Calculations on SrAg4Bi in F-43m with r²SCAN yield an ε2^inter(3 eV) of 13 and an ε2^inter(5 eV) of 3.6. With r²SCAN, we obtain for tetragonal Mg4Pt5Ga in P4/mmm an ε2^inter(0.5 eV) of 99, an ε2^inter(0.75 eV) of 37, an ε2^inter(1 eV) of 21, an ε2^inter(1.25 eV) of 19, an ε2^inter(1.5 eV) of 19 and an ε2^inter(2 eV) of 15. Calculations on tetragonal V5Mn4Ru in P4/mmm with r²SCAN yield an ε2^inter(0.5 eV) of 47, an ε2^inter(0.75 eV) of 45, an ε2^inter(1 eV) of 39, an ε2^inter(1.25 eV) of 27, an ε2^inter(1.5 eV) of 26 and an ε2^inter(2 eV) of 21. With r²SCAN, we obtain for Sc5IrPt2 in Pbam an ε2^inter(3 eV) of 13 and an ε2^inter(5 eV) of 9.3. With r²SCAN, we obtain for SmCuPb in P63/mmc an ε2^inter(3 eV) of 13 and an ε2^inter(5 eV) of 10. With r²SCAN, we obtain for tetragonal Pd3CuZn12 in P4/mmm an ε2^inter(0.5 eV) of 72, an ε2^inter(0.75 eV) of 28, an ε2^inter(1 eV) of 12, an ε2^inter(1.25 eV) of 6.1, an ε2^inter(1.5 eV) of 4.8 and an ε2^inter(2 eV) of 12. Calculations on monoclinic Y6Rh2AsTe3 in C2/m with r²SCAN+rVV10 yield an ε2^inter(0.5 eV) of 34, an ε2^inter(0.75 eV) of 19, an ε2^inter(1 eV) of 10, an ε2^inter(1.25 eV) of 3.8, an ε2^inter(1.5 eV) of 1.5 and an ε2^inter(2 eV) of 9.1. With r²SCAN, we obtain for Mg2ZnGa in Amm2 an ε2^inter(3 eV) of 12 and an ε2^inter(5 eV) of 2.3. Calculations on SrPdGa in Pnma with r²SCAN yield an ε2^inter(3 eV) of 7.1 and an ε2^inter(5 eV) of 3.9. Calculations on tetragonal YRh4In3 in P4/mmm with r²SCAN yield an ε2^inter(0.5 eV) of 55, an ε2^inter(0.75 eV) of 32, an ε2^inter(1 eV) of 24, an ε2^inter(1.25 eV) of 23, an ε2^inter(1.5 eV) of 23 and an ε2^inter(2 eV) of 20. With r²SCAN, we obtain for tetragonal LaSc3Ag4 in P4/mmm an ε2^inter(0.5 eV) of 80, an ε2^inter(0.75 eV) of 43, an ε2^inter(1 eV) of 22, an ε2^inter(1.25 eV) of 15, an ε2^inter(1.5 eV) of 13 and an ε2^inter(2 eV) of 8.4. With r²SCAN, we obtain for CaRhIrSi2 in I-4m2 an ε2^inter(0.5 eV) of 10, an ε2^inter(0.75 eV) of 17, an ε2^inter(1 eV) of 32, an ε2^inter(1.25 eV) of 19, an ε2^inter(1.5 eV) of 17 and an ε2^inter(2 eV) of 16. Calculations on orthorhombic YAg6Al6 in Immm with r²SCAN yield an ε2^inter(0.5 eV) of 89, an ε2^inter(0.75 eV) of 79, an ε2^inter(1 eV) of 54, an ε2^inter(1.25 eV) of 39, an ε2^inter(1.5 eV) of 33 and an ε2^inter(2 eV) of 28. Calculations on orthorhombic Ni8GeSi2 in Immm with r²SCAN yield an ε2^inter(0.5 eV) of 75, an ε2^inter(0.75 eV) of 67, an ε2^inter(1 eV) of 52, an ε2^inter(1.25 eV) of 41, an ε2^inter(1.5 eV) of 31 and an ε2^inter(2 eV) of 17. With r²SCAN, we obtain for La2Co2Br in P-6m2 an ε2^inter(0.5 eV) of 28, an ε2^inter(0.75 eV) of 19, an ε2^inter(1 eV) of 17, an ε2^inter(1.25 eV) of 17, an ε2^inter(1.5 eV) of 16 and an ε2^inter(2 eV) of 18. Calculations on orthorhombic nickel diphosphide in Pnnm with r²SCAN yield an ε2^inter(0.5 eV) of 4.0, an ε2^inter(0.75 eV) of 6.3, an ε2^inter(1 eV) of 6.5, an ε2^inter(1.25 eV) of 16, an ε2^inter(1.5 eV) of 25 and an ε2^inter(2 eV) of 29. Calculations on tetragonal Ti5Fe4Pt in P4/mmm with r²SCAN yield an ε2^inter(3 eV) of 19 and an ε2^inter(5 eV) of 9.7. With r²SCAN, we obtain for tetragonal Ca4YPt5 in P4/mmm an ε2^inter(0.5 eV) of 22, an ε2^inter(0.75 eV) of 37, an ε2^inter(1 eV) of 52, an ε2^inter(1.25 eV) of 43, an ε2^inter(1.5 eV) of 35 and an ε2^inter(2 eV) of 12. Calculations on tetragonal SrCuBiSb in P4/nmm with r²SCAN+rVV10 yield an ε2^inter(3 eV) of 11 and an ε2^inter(5 eV) of 6.9. Calculations on orthorhombic HfVSi in Pnma with r²SCAN yield an ε2^inter(3 eV) of 17 and an ε2^inter(5 eV) of 8.5. Calculations on orthorhombic VPdB in Cmcm with r²SCAN yield an ε2^inter(3 eV) of 15 and an ε2^inter(5 eV) of 7.8. With r²SCAN, we obtain for tetragonal CaCoAgGe in P4/nmm an ε2^inter(3 eV) of 8.5 and an ε2^inter(5 eV) of 4.4. Calculations on Mg14GaSb in P-6m2 with r²SCAN yield an ε2^inter(3 eV) of 5.2 and an ε2^inter(5 eV) of 1.0. Calculations on Ni9RuGa2 in P4/mmm with r²SCAN yield an ε2^inter(0.5 eV) of 54, an ε2^inter(0.75 eV) of 61, an ε2^inter(1 eV) of 55, an ε2^inter(1.25 eV) of 54, an ε2^inter(1.5 eV) of 45 and an ε2^inter(2 eV) of 26. Calculations on Y2MgAu4In in P4/mmm with r²SCAN yield an ε2^inter(3 eV) of 6.9 and an ε2^inter(5 eV) of 6.5. With r²SCAN, we obtain for orthorhombic Hf6In5Sb in Cmmm an ε2^inter(0.5 eV) of 45, an ε2^inter(0.75 eV) of 28, an ε2^inter(1 eV) of 24, an ε2^inter(1.25 eV) of 24, an ε2^inter(1.5 eV) of 22 and an ε2^inter(2 eV) of 20. Calculations on cubic Dy4MgRh in F-43m with r²SCAN yield an ε2^inter(3 eV) of 11 and an ε2^inter(5 eV) of 4.4. With r²SCAN, we obtain for orthorhombic Ba8IrPdPt2 in Cmmm an ε2^inter(3 eV) of 6.8 and an ε2^inter(5 eV) of 3.4. Calculations on monoclinic Ir2Ge5 in C2/c with r²SCAN yield an ε2^inter(3 eV) of 18 and an ε2^inter(5 eV) of 15. Calculations on cubic Sc6Cu7Zn16 in Fm-3m with r²SCAN yield an ε2^inter(3 eV) of 9.0 and an ε2^inter(5 eV) of 11. With r²SCAN, we obtain for SrIrAl2 in Cmcm an ε2^inter(0.5 eV) of 48, an ε2^inter(0.75 eV) of 38, an ε2^inter(1 eV) of 26, an ε2^inter(1.25 eV) of 22, an ε2^inter(1.5 eV) of 19 and an ε2^inter(2 eV) of 6.6. Calculations on C14 Laves phase SmRu2 with r²SCAN yield an ε2^inter(3 eV) of 21 and an ε2^inter(5 eV) of 8.7.